Relaxed structures from a DFT study of C on As's site next to C on As's site in InGaAs2 (P-4m2)

They can include metastable forms and reference structures, such as a clean host or a free molecule. Learned potentials proposed many of the starting structures, and made any amorphous part.

A periodic cell (As126C2Ga64In64, charge +2), relaxed in HSE06:
256
Lattice="-16.6389 0 11.8529 16.6389 0 11.8529 0 16.6389 -11.8529" pbc="T T T"
As 0.037 14.679 -10.282
Ga -2.074 14.605 -8.916
In -0.003 8.33 -5.926
In -4.147 12.493 -5.938
In -0.007 12.488 -5.921
In 4.168 12.482 -5.918
In -8.331 16.637 -5.914
As -0.004 14.589 -4.36
As -0.004 6.241 -4.32
As -4.153 10.407 -4.339
As -0.003 10.404 -4.329
As 4.161 10.4 -4.325
As -8.343 14.565 -4.315
As -4.168 14.572 -4.34
As 4.163 14.573 -4.342
As 8.342 14.561 -4.323
Ga 2.066 6.307 -2.954
Ga -6.233 10.408 -2.968
Ga -2.081 10.402 -2.963
Ga 2.077 10.421 -2.968
Ga 6.246 10.405 -2.964
Ga -6.25 14.57 -2.961
Ga -2.082 14.573 -2.979
Ga 2.075 14.572 -2.983
Ga 6.25 14.569 -2.971
Ga 10.425 14.567 -2.951
Ga -2.073 6.237 -2.935
Ga -10.405 14.551 -2.923
As -2.085 8.317 -1.583
As 2.077 8.351 -1.573
As -6.237 12.486 -1.599
As -2.081 12.487 -1.609
As 2.077 12.495 -1.605
As 6.245 12.487 -1.604
As -10.631 16.633 -1.561
As 2.085 4.216 -1.504
In -8.319 8.327 0.001
In -4.172 8.328 0.004
In -0.011 8.284 0.01
In 4.174 8.328 0.001
In -12.441 12.473 0.02
In -8.307 12.477 0.005
In -4.155 12.489 -0.007
In -0.005 12.463 -0.014
In 4.163 12.481 -0.018
In 8.321 12.482 -0.003
In 12.477 12.477 0.007
In -8.452 16.635 -0.006
In -0.014 16.637 -0.017
In 12.62 16.633 -0.009
In -0.035 4.136 0.062
C 0.627 2.077 1.601
As -8.327 6.245 1.594
As -0.003 6.201 1.644
As 8.333 6.241 1.601
As -4.179 6.25 1.601
As 4.173 6.253 1.604
As -12.48 10.391 1.601
As -8.316 10.403 1.603
As -4.162 10.411 1.592
As -0.004 10.379 1.589
As 4.164 10.408 1.588
As 8.329 10.402 1.593
As 12.484 10.401 1.599
As -12.511 14.572 1.578
As -8.328 14.563 1.591
As -4.163 14.566 1.591
As -0.007 14.55 1.576
As 4.165 14.56 1.578
As 8.323 14.564 1.591
As 12.487 14.566 1.588
C -0.606 2.169 1.776
Ga -2.276 2.12 2.926
Ga 2.25 2.101 2.897
Ga 2.081 10.384 2.945
Ga 2.079 14.539 2.923
Ga -10.403 14.574 2.948
Ga -10.406 6.25 2.961
Ga -6.259 6.244 2.974
Ga -2.116 6.24 2.982
Ga 2.104 6.229 2.981
Ga 6.259 6.237 2.969
Ga -14.558 10.406 2.973
Ga -10.398 10.403 2.969
Ga -6.234 10.412 2.972
Ga -2.085 10.396 2.955
Ga 6.247 10.394 2.951
Ga 10.405 10.401 2.97
Ga 14.563 10.419 2.966
Ga -14.563 14.526 2.973
Ga -6.236 14.568 2.965
Ga -2.078 14.566 2.954
Ga 6.237 14.566 2.953
Ga 10.396 14.567 2.962
As -2.091 0.048 4.294
As 2.085 0.022 4.274
As 2.083 4.135 4.31
As -6.262 4.158 4.339
As -2.113 4.157 4.329
As 6.249 4.151 4.328
As -10.403 8.321 4.338
As -6.241 8.328 4.333
As -2.087 8.324 4.331
As 2.082 8.316 4.327
As 6.248 8.32 4.327
As 10.411 8.318 4.338
As -10.407 12.492 4.322
As -6.229 12.496 4.344
As -2.095 12.485 4.321
As 2.078 12.472 4.311
As 6.261 12.481 4.316
As 10.404 12.488 4.332
As 14.575 12.515 4.311
As -10.388 16.634 4.337
As -14.558 12.471 4.353
In -4.163 0.012 5.916
In 0.005 0.034 5.883
In 4.15 0.012 5.906
In -0.01 4.132 5.903
In 4.166 4.141 5.918
In -8.336 4.16 5.945
In -4.187 4.157 5.939
In 8.329 4.156 5.93
In 12.489 4.153 5.946
In -12.485 8.326 5.931
In -8.319 8.329 5.926
In -4.166 8.328 5.929
In -0.003 8.304 5.914
In 4.168 8.304 5.914
In 8.327 8.322 5.922
In 12.49 8.316 5.937
In -0.009 12.442 5.889
In 4.173 12.431 5.878
In -8.321 12.491 5.921
In 8.325 12.485 5.934
In -8.307 16.635 5.935
In 0.039 16.635 5.878
In 4.119 16.636 5.876
In -4.149 12.503 5.954
As -12.468 2.075 7.502
As -8.349 2.073 7.539
As -4.18 2.076 7.528
As -0.006 2.076 7.519
As 4.166 2.073 7.522
As 8.338 2.076 7.526
As -12.489 6.238 7.539
As -8.318 6.249 7.52
As -4.162 6.246 7.518
As -0.002 6.221 7.497
As 4.159 6.227 7.507
As 8.32 6.243 7.514
As 12.491 6.231 7.541
As -8.319 10.409 7.516
As -4.158 10.409 7.525
As -0.001 10.387 7.513
As 4.164 10.385 7.514
As 8.325 10.401 7.517
As -0.008 14.562 7.505
As 4.187 14.551 7.486
As 12.515 2.07 7.551
As -4.104 14.585 7.569
Ga -14.566 2.516 8.627
Ga 2.096 14.054 8.586
Ga 14.576 2.043 8.95
Ga -10.41 2.075 8.932
Ga -6.26 2.075 8.901
Ga -2.092 2.079 8.887
Ga 2.081 2.074 8.883
Ga 6.253 2.076 8.887
Ga 10.418 2.074 8.899
Ga -6.238 6.245 8.892
Ga -2.078 6.238 8.878
Ga 2.076 6.209 8.869
Ga 6.24 6.235 8.879
Ga 10.394 6.248 8.888
Ga -10.39 6.258 8.886
Ga 2.08 10.308 8.867
Ga -6.241 10.406 8.89
Ga -2.079 10.397 8.889
Ga 6.249 10.386 8.881
Ga -2.037 14.59 8.981
As -10.378 4.175 10.249
As -2.083 4.163 10.248
As 6.239 4.16 10.248
As 10.383 4.167 10.247
As -6.325 0.001 10.272
As -2.111 0.002 10.257
As 2.078 0 10.253
As 6.274 0.002 10.259
As 10.492 0.002 10.274
As 2.077 4.149 10.251
As 14.55 4.124 10.303
As -6.235 4.162 10.255
As -10.39 8.326 10.26
As -6.236 8.325 10.256
As -2.078 8.32 10.252
As 2.078 8.273 10.259
As 6.242 8.315 10.253
As 10.397 8.327 10.254
As 2.08 12.363 10.305
As -6.234 12.483 10.26
As -2.071 12.478 10.273
As 6.248 12.463 10.259
In -15.961 0.02 11.725
In -12.852 0.01 11.832
In -4.209 0.002 11.844
In 4.173 0.001 11.834
In 8.372 0 11.846
In -0.005 4.173 11.841
In 4.16 4.167 11.839
In 4.166 8.318 11.848
In -12.403 4.175 11.881
In -8.3 4.165 11.86
In -4.155 4.163 11.851
In 8.308 4.166 11.852
In 12.431 4.178 11.862
In -8.309 8.32 11.856
In -4.157 8.324 11.852
In -0.006 8.342 11.851
In -0.026 12.539 11.896
As -12.365 2.062 13.406
As -8.286 2.074 13.438
As -4.149 2.079 13.442
As -0.008 2.084 13.429
As 4.15 2.083 13.429
As 8.28 2.08 13.44
As 12.354 2.079 13.415
As -4.155 6.242 13.446
As 4.158 6.24 13.443
As -0.002 6.254 13.44
As 0.007 10.427 13.451
Ga -10.322 2.064 14.829
Ga -6.212 2.075 14.82
Ga -2.072 2.079 14.809
Ga 2.071 2.099 14.778
Ga 6.21 2.079 14.81
Ga 10.322 2.076 14.831
Ga -6.225 6.237 14.826
Ga -2.077 6.255 14.81
Ga 2.076 6.256 14.802
As 2.077 -0.001 16.123
As -6.226 0.002 16.194
As -2.076 0.002 16.191
As 6.233 0.002 16.189
As 10.381 0 16.192
As -6.227 4.152 16.193
As -2.092 4.164 16.175
As 2.074 4.166 16.167
As 6.242 4.161 16.179
As -2.078 8.331 16.184
As 2.078 8.32 16.187
In -0.008 4.196 17.746
In 4.156 4.197 17.749
In -4.149 0 17.796
As -0.021 2.075 19.354
As -1.775 0.032 22.236

A periodic cell (As126C2Ga64In64, charge -2), relaxed in HSE06:
256
Lattice="-16.6389 0 11.8529 16.6389 0 11.8529 0 16.6389 -11.8529" pbc="T T T"
As -0.001 14.695 -10.291
Ga -2.046 14.586 -8.887
Ga 2.044 14.585 -8.886
In 0 8.295 -5.906
In -4.143 12.465 -5.91
In -0.001 12.463 -5.916
In 4.142 12.464 -5.91
In -0.001 16.617 -5.947
As -4.143 14.58 -4.357
As 4.142 14.579 -4.357
As 0 6.227 -4.301
As -4.133 10.38 -4.303
As 0 10.381 -4.317
As 4.132 10.379 -4.303
As -8.32 14.565 -4.336
As -0.001 14.55 -4.328
As 8.319 14.565 -4.336
Ga -6.233 10.391 -2.962
Ga 6.232 10.391 -2.962
Ga -2.079 14.544 -2.961
Ga 2.077 14.544 -2.961
Ga -10.407 14.568 -2.962
Ga -6.227 14.568 -2.979
Ga 6.226 14.568 -2.98
Ga 10.406 14.569 -2.963
Ga -2.056 6.199 -2.877
Ga 2.055 6.198 -2.877
Ga -2.048 10.341 -2.903
Ga 2.048 10.341 -2.903
As -6.233 12.484 -1.604
As -2.077 12.461 -1.587
As 2.076 12.46 -1.587
As 6.232 12.484 -1.604
As -2.081 16.633 -1.597
As 2.079 16.633 -1.597
As -1.948 4.16 -1.452
As 1.947 4.16 -1.452
As -1.999 8.267 -1.504
As 1.999 8.266 -1.504
In -4.127 4.16 -0.009
In 4.126 4.159 -0.009
In -4.138 8.277 0.005
In 4.137 8.277 0.005
In 0 12.386 0.015
In -12.482 12.496 0.007
In -8.32 12.48 -0.009
In -4.158 12.462 0.008
In 4.157 12.462 0.008
In 8.319 12.48 -0.01
In 12.481 12.497 0.007
In -0.001 16.61 0.003
In 4.16 16.637 -0.002
In -0.001 0.42 0.258
In 0 7.899 0.259
In 0 4.159 0.497
As -4.017 2.098 1.611
As 4.016 2.097 1.612
C -0.001 2.181 1.627
C 0 6.137 1.627
As -8.272 6.238 1.599
As -4.017 6.223 1.612
As 4.017 6.222 1.612
As 8.271 6.238 1.599
As 0 10.263 1.563
As -12.48 10.403 1.595
As -8.315 10.399 1.594
As -4.143 10.381 1.595
As 4.143 10.38 1.594
As 8.315 10.399 1.593
As 12.479 10.403 1.594
As 0 14.511 1.587
As -12.497 14.578 1.594
As -8.325 14.56 1.594
As -4.16 14.556 1.596
As 4.159 14.555 1.595
As 8.324 14.56 1.594
As 12.496 14.578 1.594
Ga -1.688 2.117 2.763
Ga 1.686 2.117 2.763
Ga -1.687 6.201 2.763
Ga 1.687 6.201 2.763
Ga -6.137 2.082 2.934
Ga 6.135 2.082 2.935
Ga -6.137 6.238 2.934
Ga 6.136 6.238 2.935
Ga -10.369 6.239 2.961
Ga 10.368 6.24 2.961
Ga -14.564 10.406 2.967
Ga -10.399 10.397 2.967
Ga -6.22 10.401 2.958
Ga -2.045 10.373 2.967
Ga 2.045 10.372 2.967
Ga 6.219 10.4 2.957
Ga 10.399 10.398 2.966
Ga 14.563 10.407 2.967
Ga -10.42 14.559 2.958
Ga -6.241 14.562 2.967
Ga -2.076 14.553 2.968
Ga 2.076 14.552 2.967
Ga 6.24 14.561 2.967
Ga 10.419 14.559 2.957
As -1.991 4.159 4.215
As 1.99 4.159 4.215
As -2.03 0.063 4.257
As 2.028 0.063 4.257
As -6.205 4.16 4.31
As 6.204 4.16 4.31
As -10.401 8.315 4.341
As -6.218 8.315 4.319
As -2.029 8.256 4.257
As 2.029 8.255 4.257
As 6.218 8.315 4.319
As 10.401 8.315 4.34
As -14.566 12.487 4.33
As -10.411 12.476 4.339
As -6.23 12.483 4.34
As -2.074 12.472 4.33
As 2.074 12.471 4.33
As 6.229 12.483 4.339
As 10.41 12.476 4.339
As 14.565 12.487 4.33
In -4.07 4.16 5.831
In 4.069 4.16 5.831
In -8.301 0.006 5.915
In -4.102 0.027 5.871
In 4.1 0.026 5.872
In 8.3 0.006 5.915
In -12.477 4.16 5.939
In -8.289 4.16 5.908
In -0.001 4.159 5.902
In 8.287 4.161 5.908
In 12.475 4.161 5.939
In -12.487 8.3 5.948
In -8.301 8.314 5.915
In -4.101 8.293 5.871
In 0 8.341 5.905
In 4.101 8.293 5.871
In 8.301 8.315 5.915
In 12.486 8.301 5.948
In -8.32 12.48 5.924
In -4.143 12.494 5.942
In 0 12.495 5.937
In 4.142 12.494 5.942
In 8.319 12.48 5.924
As -8.315 2.084 7.513
As -4.135 2.1 7.483
As -0.001 2.072 7.505
As 4.133 2.099 7.484
As 8.313 2.085 7.513
As -8.315 6.236 7.513
As -4.135 6.22 7.483
As 0 6.247 7.505
As 4.134 6.22 7.483
As 8.314 6.236 7.513
As -8.32 10.395 7.517
As -4.143 10.379 7.495
As 0 10.407 7.524
As 4.143 10.379 7.495
As 8.32 10.395 7.517
As -4.133 14.58 7.55
As 0 14.578 7.535
As 4.132 14.579 7.55
As -12.507 2.096 7.555
As 12.506 2.097 7.555
As -12.507 6.224 7.555
As 12.506 6.225 7.556
Ga -10.403 2.087 8.887
Ga -6.221 2.089 8.863
Ga -2.071 2.077 8.876
Ga 2.069 2.076 8.876
Ga 6.219 2.089 8.863
Ga 10.402 2.087 8.886
Ga -10.403 6.233 8.887
Ga -6.22 6.231 8.862
Ga -2.07 6.242 8.876
Ga 2.069 6.242 8.876
Ga 6.22 6.231 8.862
Ga 10.402 6.234 8.887
Ga -6.227 10.391 8.873
Ga -2.078 10.414 8.891
Ga 2.078 10.414 8.891
Ga 6.227 10.391 8.873
Ga -2.048 14.618 8.949
Ga 2.048 14.617 8.949
Ga -14.584 2.121 8.976
Ga 14.583 2.122 8.976
As -6.237 0.01 10.247
As 6.236 0.01 10.246
As -6.24 4.16 10.25
As 6.239 4.16 10.25
As -6.237 8.31 10.246
As 6.236 8.31 10.246
As -6.233 12.475 10.248
As 6.232 12.475 10.249
As -10.411 0.006 10.261
As 10.41 0.006 10.26
As -10.413 4.16 10.261
As -2.079 4.16 10.253
As 2.078 4.159 10.253
As 10.411 4.161 10.26
As -10.411 8.314 10.261
As -2.08 8.325 10.255
As 2.079 8.325 10.255
As 10.411 8.315 10.261
As -2.077 12.498 10.264
As 2.076 12.498 10.265
In -8.325 0.008 11.847
In 8.324 0.008 11.847
In -8.33 4.16 11.848
In -4.161 4.16 11.848
In 4.16 4.16 11.848
In 8.329 4.16 11.848
In -8.324 8.313 11.847
In 8.324 8.313 11.847
In -12.502 0.043 11.858
In -4.161 -0.002 11.852
In 12.501 0.043 11.857
In -0.001 4.16 11.852
In -4.161 8.322 11.85
In 0 8.349 11.855
In 4.16 8.322 11.851
In 0 12.572 11.867
As -4.176 2.081 13.449
As -0.001 2.068 13.445
As 4.174 2.08 13.449
As -4.175 6.24 13.449
As 4.174 6.24 13.449
As -0.001 6.252 13.444
As 0 10.448 13.439
As -8.368 2.082 13.452
As 8.366 2.082 13.451
Ga -6.271 2.082 14.814
Ga -2.087 2.08 14.818
Ga 2.085 2.079 14.818
Ga 6.269 2.081 14.814
Ga -2.086 6.241 14.818
Ga 2.085 6.24 14.818
As -10.422 0.004 16.172
As -6.239 0.006 16.194
As -2.078 0.001 16.189
As 2.077 0 16.189
As 6.238 0.005 16.193
As 10.421 0.005 16.172
As -6.25 4.161 16.188
As -2.081 4.161 16.189
As 2.079 4.16 16.189
As 6.249 4.16 16.188
As -2.078 8.32 16.189
As 2.077 8.319 16.189
In -4.153 0.02 17.801
In 0 0.025 17.799
In 4.152 0.019 17.8
In -0.001 4.16 17.799
As -0.001 2.093 19.405
As -2 0.054 22.201
As 1.999 0.053 22.202

A periodic cell (As126C2Ga64In64, charge +2), relaxed in DD-r2SCAN (8% exact exchange):
256
Lattice="-16.578 0 11.8196 16.578 0 11.8196 0 16.578 -11.8196" pbc="T T T"
As 0.037 14.63 -10.251
Ga -2.065 14.551 -8.892
In -0.004 8.296 -5.906
In -4.132 12.445 -5.92
In -0.008 12.439 -5.902
In 4.151 12.433 -5.899
In -8.302 16.573 -5.894
In 8.299 16.57 -5.899
As -0.006 6.215 -4.3
As -4.139 10.367 -4.321
As -0.005 10.363 -4.31
As 4.144 10.359 -4.306
As -8.314 14.508 -4.296
As -4.155 14.515 -4.321
As -0.005 14.533 -4.341
As 4.146 14.517 -4.323
As 8.311 14.505 -4.304
Ga -6.212 10.367 -2.957
Ga -2.075 10.361 -2.952
Ga 2.068 10.38 -2.956
Ga 6.221 10.364 -2.953
Ga -2.076 14.516 -2.968
Ga 2.066 14.516 -2.971
Ga 6.225 14.513 -2.959
Ga -2.067 6.211 -2.923
Ga 2.056 6.279 -2.941
Ga -10.368 14.494 -2.912
Ga -6.229 14.513 -2.95
Ga 10.387 14.51 -2.939
As -2.08 8.284 -1.579
As 2.067 8.317 -1.569
As -6.216 12.437 -1.596
As -2.074 12.438 -1.605
As 2.067 12.446 -1.601
As 6.22 12.438 -1.6
As -10.595 16.568 -1.558
As -6.306 16.575 -1.577
As 2.069 16.575 -1.596
As 2.074 4.195 -1.5
In -0.013 8.247 0.014
In -8.29 8.293 0.004
In -4.159 8.296 0.007
In 4.157 8.293 0.004
In 8.297 8.286 0.007
In -12.396 12.425 0.025
In -8.279 12.428 0.007
In -4.141 12.441 -0.004
In -0.006 12.413 -0.011
In 4.146 12.432 -0.015
In 8.288 12.433 0
In 12.429 12.429 0.01
In -8.425 16.57 -0.003
In -0.017 16.572 -0.013
In 4.156 16.576 -0.015
In 8.341 16.575 -0.004
In 12.575 16.571 -0.005
In -0.037 4.11 0.066
C 0.622 2.041 1.581
As -8.299 6.218 1.597
As -4.166 6.225 1.604
As -0.006 6.17 1.644
As 4.155 6.226 1.606
As 8.3 6.214 1.603
As -12.436 10.35 1.604
As -0.006 10.336 1.591
As -8.288 10.361 1.606
As -4.148 10.37 1.595
As 4.147 10.366 1.591
As 8.296 10.361 1.596
As 12.436 10.359 1.602
As -12.465 14.521 1.575
As -8.298 14.506 1.593
As -4.149 14.51 1.594
As -0.009 14.493 1.579
As 4.148 14.503 1.581
As 8.291 14.507 1.594
As 12.44 14.51 1.59
C -0.609 2.151 1.773
Ga -2.271 2.11 2.922
Ga 2.24 2.083 2.886
Ga 2.072 10.343 2.94
Ga 6.222 10.353 2.947
Ga -10.368 14.519 2.94
Ga -2.072 14.51 2.949
Ga 2.069 14.483 2.918
Ga 6.212 14.509 2.948
Ga -10.371 6.223 2.956
Ga -6.238 6.218 2.969
Ga -2.11 6.215 2.976
Ga 2.093 6.202 2.975
Ga 6.234 6.211 2.964
Ga 10.373 6.211 2.967
Ga -14.506 10.364 2.967
Ga -10.362 10.361 2.964
Ga -6.213 10.371 2.967
Ga -2.078 10.356 2.951
Ga 10.365 10.359 2.964
Ga 14.508 10.378 2.96
Ga -14.51 14.469 2.963
Ga -6.215 14.512 2.959
Ga 10.357 14.51 2.956
As -2.084 0.045 4.28
As 2.075 0.017 4.26
As -6.242 4.14 4.327
As -2.106 4.14 4.315
As 2.07 4.111 4.291
As 6.222 4.131 4.313
As -10.367 8.287 4.326
As -6.221 8.295 4.32
As -2.081 8.291 4.318
As 2.072 8.281 4.314
As 6.223 8.287 4.314
As 10.371 8.284 4.325
As -14.506 12.423 4.339
As -10.371 12.444 4.308
As -6.208 12.448 4.332
As -2.089 12.437 4.31
As 2.069 12.423 4.299
As 6.236 12.433 4.304
As 10.365 12.439 4.319
As 14.522 12.469 4.296
As -10.352 16.57 4.324
As -6.205 16.576 4.328
As 2.067 16.574 4.259
As 10.342 16.574 4.327
In -4.149 0.009 5.902
In 0.003 0.031 5.87
In 4.132 0.009 5.892
In -8.307 4.142 5.932
In -4.174 4.138 5.926
In -0.011 4.113 5.889
In 4.145 4.12 5.901
In 8.295 4.136 5.915
In 12.441 4.135 5.933
In -12.441 8.291 5.918
In -8.291 8.295 5.913
In -4.152 8.295 5.916
In -0.005 8.271 5.901
In 4.15 8.27 5.9
In 8.294 8.288 5.908
In 12.442 8.283 5.924
In -8.293 12.443 5.907
In -0.01 12.395 5.879
In 4.155 12.383 5.867
In 8.293 12.437 5.92
In -4.135 12.456 5.942
In -4.137 16.574 5.93
In 0.036 16.571 5.866
In 4.102 16.572 5.864
As -12.428 2.062 7.491
As -8.321 2.061 7.525
As -4.166 2.065 7.514
As -0.008 2.065 7.506
As 4.148 2.062 7.507
As 8.306 2.065 7.512
As 12.468 2.06 7.537
As -12.446 6.212 7.525
As -8.289 6.223 7.506
As -4.149 6.22 7.504
As -0.004 6.194 7.482
As 4.14 6.199 7.491
As 8.287 6.216 7.498
As 12.443 6.205 7.527
As -0.003 10.346 7.499
As 4.147 10.343 7.5
As -8.291 10.368 7.502
As -4.144 10.368 7.511
As 8.293 10.359 7.502
As -0.006 14.508 7.496
As 4.167 14.496 7.476
As -4.089 14.529 7.556
Ga -14.514 2.496 8.613
Ga 2.087 14.008 8.575
Ga 2.066 6.183 8.846
Ga 2.071 10.269 8.846
Ga 14.521 2.034 8.927
Ga -10.375 2.063 8.909
Ga -6.24 2.065 8.88
Ga -2.086 2.069 8.866
Ga 2.071 2.063 8.861
Ga 6.228 2.065 8.865
Ga 10.378 2.064 8.877
Ga -10.354 6.231 8.865
Ga -6.217 6.219 8.87
Ga -2.072 6.211 8.856
Ga 6.214 6.208 8.856
Ga 10.353 6.222 8.865
Ga 6.224 10.345 8.86
Ga -6.221 10.365 8.868
Ga -2.073 10.357 8.868
Ga -2.029 14.535 8.961
As -2.106 -0.001 10.227
As 6.25 -0.001 10.23
As 10.453 -0.001 10.245
As -6.214 4.144 10.226
As -2.077 4.144 10.219
As 2.067 4.131 10.222
As 6.213 4.142 10.218
As 10.343 4.149 10.218
As -10.343 4.155 10.22
As 2.069 8.239 10.23
As -10.354 8.292 10.231
As -6.216 8.291 10.227
As -2.072 8.286 10.222
As 6.217 8.28 10.222
As 10.357 8.294 10.224
As -6.213 12.435 10.231
As -2.064 12.43 10.244
As 6.223 12.413 10.23
As 14.495 4.105 10.274
As 2.071 12.317 10.277
In -15.903 0.031 11.694
In -12.824 0.004 11.781
In -4.197 -0.001 11.814
In -8.272 4.146 11.83
In -4.141 4.145 11.821
In 4.142 4.149 11.809
In 8.275 4.148 11.822
In -0.007 4.155 11.812
In 12.383 4.161 11.832
In -4.144 8.29 11.821
In -0.008 8.311 11.821
In 4.149 8.285 11.817
In -12.36 4.154 11.853
In -0.026 12.494 11.866
As -12.321 2.041 13.368
As -8.257 2.062 13.406
As -4.135 2.069 13.411
As -0.01 2.073 13.398
As 4.132 2.072 13.399
As 8.246 2.069 13.41
As 12.305 2.069 13.385
As -4.142 6.216 13.415
As -0.004 6.229 13.409
As 4.14 6.214 13.412
As 0.006 10.388 13.419
Ga 2.061 2.087 14.74
Ga -10.288 2.051 14.787
Ga -6.191 2.064 14.781
Ga -2.066 2.068 14.771
Ga 6.184 2.068 14.772
Ga 10.28 2.065 14.793
Ga -2.071 6.229 14.772
Ga 2.067 6.229 14.764
As -2.071 -0.001 16.145
As 6.208 -0.001 16.144
As -6.207 4.133 16.147
As -2.086 4.145 16.13
As 2.065 4.147 16.121
As 6.216 4.141 16.134
As -2.072 8.298 16.138
As 2.068 8.286 16.141
In -0.01 4.178 17.701
In 4.138 4.178 17.704
As -0.02 2.064 19.309
As -1.767 0.033 22.175
